Within r²SCAN, an O atom (bonded to 1 In and 2 Zn; to 2 In and 2 Zn without the defect; 3.61 Å from the defect) at an O vacancy holding two H (charge 0; as two H on metals; the missing O was bonded to 2 In and 1 Ga; nearest metals Ga at 1.7 Å, In at 2.0 Å, In at 2.4 Å, Ga at 3.3 Å and Zn at 3.8 Å) in a-InGaZnO4 at a low density of 4.75 g/cm³ (remark: not checked against measurements; a learned potential made the glass; with the core hole its sign may differ) is found to have an O 1s binding energy shift in the initial-state approximation, relative to the O mean in the pristine film of -0.34 eV and a ΔEB(O 1s, initial state) with respect to the same site in the defect-free cell of -0.23 eV.